Simulation summary

When a Si atom (bonded to 3 C at 1.80 to 1.81 Å; 1.9 Å from the defect's centre; 1.0 Å into the 4H-SiC from the interface) at an O vacancy (charge +2; 0.6 Å into the amorphous SiO2 from the interface) in a stack of SiO₂/4H-SiC(11-20) is calculated with HSE06 (remark: one small model of the interface), the q_IAO(Si) in the ground state is 1.17 e.